Calculated properties

| crystal | symmetry | system | theory | remark | result |
|---|---|---|---|---|---|
| copper | Fm-3m | substrate-free layer, 3.1 nm thick, parallel to the (111) plane, 15 atomic layers, with 9 O atoms/nm² adsorbed in an ordered layer on the top face, 300 K, current along [10-1], by projection on atomic spheres | r2SCAN | magnetic here, unlike the bulk, perhaps spuriously; functionals differ widely on its moments | relative contribution of adsorbed oxygen to the ballistic conductance 2.3 %; relative contribution of atomic layer 1 from the top to the ballistic conductance 5.5 %; relative contribution of atomic layer 2 from the top to the ballistic conductance 5.8 %; relative contribution of atomic layer 3 from the top to the ballistic conductance 6.5 %; relative contribution of atomic layer 4 from the top to the ballistic conductance 6.7 %; relative contribution of atomic layer 5 from the top to the ballistic conductance 6.6 % |
| β-Si3N4 | P63/m | Hf on Si's site next to a vacancy of N, charge 0, spin 1/2, on the N site with 3 Si at a mean 1.73 Å, about Cs symmetry | DD-PBE0 on HSE06 geometries | - | total spin population on the Hf atoms 0.27 electrons; total spin population on the N atoms 0.28 electrons; total spin population on the Si atoms 0.45 electrons |
| low-density amorphous InGaZnO4 (5.53 g/cm³) | - | O atom (bonded to 1 In and 2 Ga; 2.53 Å from the defect) at an O vacancy (charge 0; the missing O was bonded to 2 In and 2 Ga; nearest metals Ga at 1.8 Å, In at 1.9 Å, Ga at 2.4 Å, In at 2.6 Å and Ga at 3.4 Å) | r2SCAN | not checked against measurements; a learned potential made the glass; with the core hole its sign may differ | initial-state O 1s core-level binding energy shift relative to the O average in the defect-free film 0.03 eV; initial-state ΔBE(O 1s) vs. the same atom without the defect -0.06 eV |
| SiH3CH3 adsorbed on Co/Si-terminated CoSi(100) precovered with 3.4 CO per nm² | - | 1.17 nm² cell | rev-vdW-DF2 | - | adsorbate net charge from Bader charge analysis -0.09 e; work function shift upon adsorption -0.38 eV; highest-frequency harmonic mode of the adsorbate 3042 cm⁻¹ |
| clean InP(110) | - | etch step *InCl2 + Cl2(g) → *InCl2-Cl + Cl (on 1 P), where Cl is shared with In (Cl2 splitting its Cl-Cl bond; once the site has reacted with 2 Cl2), 1.47 nm² cell | r²SCAN+rVV10 | not checked against measurements; the reference surface relaxed to a lower form | reaction energy referenced to the separated reactants -2.75 eV |
| first transition state in the aqueous cleavage of the Si-N bond of Si(SiH3)3-NHSiH3 (a cluster model of silicon-rich nitride) by HF2⁻ | - | 3 further explicit waters, etchant at 1 mol/L, associative path; at this point: Si-F forms and H transfer | B3LYP-D4/C-PCM | - | interatomic distance r(Si-N) for the bond to the departing group 1.905 Å; imaginary frequency magnitude 414 cm⁻¹; Si-F distance (forming bond) 2.172 Å; ∠(incoming group···central atom–leaving group) 178 ° |
| the aqueous cleavage of the Si-O bond of Si(CH3)(OH)2-OSiH3 (a cluster model of a low-k organosilicate) by acid hydrolysis with H3O⁺ | - | 6 further explicit waters, etchant at 1 mol/L, associative path | ωB97M-V/SMD//B3LYP-D4 | this method missed its lab check; probably too high, as the hydronium must stay beside the bond | Gibbs free energy of association of the separated reactants into the reactant complex at 25 °C 15.8 kJ mol⁻¹; Gibbs energy of activation for TS1 measured from the separated reactants (Si-O formation and H transfer, 25 °C) 72.0 kJ mol⁻¹; free energy ΔG of the reaction intermediate referenced to infinitely separated reactants (adduct, 25 °C) 70.9 kJ mol⁻¹; ΔG_TS2 relative to the free reactants (Si-O breaking, T = 25 °C) 74.7 kJ mol⁻¹; relative Gibbs energy of the post-reaction complex (25 °C, separated reactants as zero) 37.9 kJ mol⁻¹ |
| diamond (carbon) | - | beryllium-magnesium pair (Be_C–Mg_C), charge +1, spin 1/2, about Cs symmetry, nucleus: C with 4 C at 1.53 to 1.54 Å, 2.38 Å from the atom with the most spin, mean of 2 alike | HSE06 | - | smallest-magnitude principal component of the carbon-13 HFC tensor 17.2 MHz; intermediate-magnitude principal value of the ¹³C hyperfine tensor 17.4 MHz; ¹³C hyperfine tensor eigenvalue with the largest absolute value 32.8 MHz; core contribution to A_iso(¹³C) -5.11 MHz |
| zinc-blende gallium(III) antimonide | - | yttrium-on-gallium substitution, neutral, Y relaxed off the site, like an interstitial beside a vacancy | PBEsol (partly with r²SCAN force constants) + T-matrix | not checked against measurements; from a small supercell, whose images affect the defect strongly; the host's gap nearly or wholly closes in this functional | lowest resonant phonon-scattering frequency, sharp or broad, from the scattering phase shifts 1.2 THz |
| α-quartz SiO2 | P3221 | Sn on Si's site next to a vacancy of Si, in its lowest form at each charge | r2SCAN | depends on the cell's size; not checked against measurements | lowest principal elastic dipole moment at charge 0 (positive sign: defect expands the lattice) -13.2 eV; intermediate principal elastic dipole component, charge 0 (sign convention: positive = expansive) 2.0 eV; maximum eigenvalue of the elastic dipole tensor P_ij for q = 0 (positive = expansive) 5.6 eV |
| W(CO)6 adsorbed on the hydroxylated (0001) surface of wurtzite ZnO with 5.6 bridging OH per nm² | - | coverage 0.92 per nm², intact | r²SCAN+rVV10 | not checked against measurements; the slab has an unscreened polarization field; a bond of the surface opens | adsorption energy, negative when adsorption is favourable -1.46 eV |
| diffusion of the pair of substitutional Cl and a vacancy on Co sites along the coincidence interface of Si-terminated CoSi2(111) with β-Si3N4(0001) | - | matched at 4:1 surface cells, rotated by 0°, Si3N4 strained by -1.2% and -1.2% | r2SCAN | this method missed its lab check; an idealized interface; a path might leave an antisite behind; depends on the coverage, as the cell is narrow | lowest-direction migration energy relative to bulk 0.17 eV; migration barrier in the easiest direction minus the bulk's, plus the segregation energy -1.21 eV |
| H2 adsorbed on Mo(321) already carrying 7.2 Br adatoms per square nanometre | - | 1.11 nm² cell | r²SCAN+rVV10//rev-vdW-DF2 | the same calculation in rev-vdW-DF2 missed its lab check on clean surfaces; it may split as it lands | adsorption energy penalty vs. the clean surface (positive = weaker binding) 0.23 eV |
| the gas-phase reaction Mo(cyclo[CH2CHCHCHCHCHCH])(CO)2 + Si(OH)(CH3)(OSiH3)2 → MoH(cyclo[CH2CHCHCHCHCHCH])(OSi(CH3)(OSiH3)2)(CO)2 | - | second reactant: a molecular model of a silanol beside a methyl; surface modeled: a low-k organosilicate | ωB97M-V//ωB97X-D3(BJ) | not checked against measurements; the path may end in a higher isomer of the product | Δ_rH(298 K) -89.0 kJ mol⁻¹; ΔG_r at 1 bar and 100 °C -8.4 kJ mol⁻¹; ΔG_r at 1 bar and 200 °C 14.3 kJ mol⁻¹; ΔG_r at 1 bar and 300 °C 36.9 kJ mol⁻¹; ΔG_r at 1 bar and 400 °C 59.6 kJ mol⁻¹ |
| amorphous InGaO_x (In/Ga = 1/5) | - | O atom (bonded to 3 Ga at 1.86 to 1.89 Å), defect-free, quenched sample 7 | HSE06 on r²SCAN geometries | such values missed their lab check; a learned potential made the glass | electric quadrupole coupling constant C_Q of the O-17 nucleus 4.64 MHz |
| gaseous LaCl2(OtBu) | - | name: (tert-butoxo)dichlorolanthanum | CCSD(T)//ωB97X-D3(BJ) | not checked against measurements | ionisation energy (vertical) 10.03 eV; first adiabatic ionization energy 9.21 eV; vertical electron affinity (VEA) 1.00 eV; adiabatic electron affinity 1.09 eV; vertical detachment energy (VDE) of the anion 1.22 eV |
| a-HfO2/1L-WS2 heterostructure | - | O atom (bonded to 1 O at 1.46 Å and 2 Hf at 2.25 to 2.26 Å; 0.0 Å from the defect's centre; 1.5 Å into the amorphous HfO2 from the interface) at an O dangling bond (backed by three Hf) (charge +1; 1.5 Å into the amorphous HfO2 from the interface) in a stack | r²SCAN ΔSCF on HSE06+D3(BJ) geometries | atoms' shifts narrowly missed their lab check; one small model of the interface; the defect has rebonded away from its first site | O 1s BE shift (reference: mean peak position inside the amorphous HfO2, defect absent) 2.44 eV |
| reactant complex for gas-phase abstraction from WOF4 by SiH3 to give WOF3 and SiH3F | - | doublet | ωB97M-V//ωB97X-D3(BJ) | not checked against measurements; strong spin-orbit coupling is left out | H_rel (298 K, separated reactants as zero) -14.9 kJ mol⁻¹ |
| Al | Fm-3m | Ru-Ru pair (Ru on Al's site), 108-site supercell | RPBE on rescaled r²SCAN geometries | the same calculation in r2SCAN missed its lab check on indium's pairs in Cu and Ag; the interaction reaches far, so further shells and periodic images may matter; may not be converged with the k-mesh | binding energy E_b in the most energetically favorable arrangement identified (positive values indicate attraction) 0.072 eV |
| amorphous InGaO_x (In/Ga = 2/1) | - | O atom (bonded to 3 In and 1 Ga; 3.85 Å from the defect) at an O vacancy holding two H (charge +2; as one H on metal and a hydroxyl; the missing O was bonded to 1 In and 2 Ga; nearest metals Ga at 1.8 Å, Ga at 2.0 Å, In at 2.6 Å, In at 3.3 Å and In at 3.3 Å) | HSE06 on r²SCAN geometries | such values missed their lab check; a learned potential made the glass; includes a lasting rearrangement of the glass; the sign means little, as η is near 1 | electric quadrupole coupling constant C_Q of the O-17 nucleus 2.67 MHz |
| gaseous AlMe2(SiMe3) | - | name: dimethyl(trimethylsilyl)aluminium | G0W0@ωB97X-D3(BJ)//ωB97X-D3(BJ) | not checked against measurements | E_B of occupied level 2 (numbered from the HOMO, degenerate levels grouped) 10.0 eV; E_B of occupied level 3 (numbered from the HOMO, degenerate levels grouped) 10.8 eV; E_B of occupied level 4 (numbered from the HOMO, degenerate levels grouped) 12.6 eV; E_B of occupied level 5 (numbered from the HOMO, degenerate levels grouped) 13.5 eV; E_B of occupied level 6 (numbered from the HOMO, degenerate levels grouped) 13.8 eV; E_B of occupied level 7 (numbered from the HOMO, degenerate levels grouped) 14.2 eV |
| hydroxylated monoclinic HfO2(-111) slab carrying 2.3 bridging and 2.3 terminal OH groups per square nanometer | - | band of the rock of CH3 bonded to Si (mixed with the antisymmetric Si-C stretch of CH3 bonded to Si; the lower in wavenumber of 2 such; 2 modes per cell) at the reacting site after the step O-H* + SiMe3(NMe2) → O-SiMe3* + HNMe2, 1.3 nm² cell | r²SCAN+rVV10 | the product may have lower forms | share of the assigned vibration in the band 61 % |
| bilayer of GaSe-type Ga2SSe (Se-Ga-Ga-S from the bottom) on SnS2 in AbC AbbA stacking | - | sites lettered from the bottom, anions in capitals, strained to a common lattice | rev-vdW-DF2 | not checked against measurements | calculated band gap 0.6 eV |
| orthorhombic diantimony triselenide | Pnma | interstitial arsenic | DD-RSH-CAM | a lower state may be missing; a further charge may be stable; this method missed its lab check | most positive stable charge state 3 e |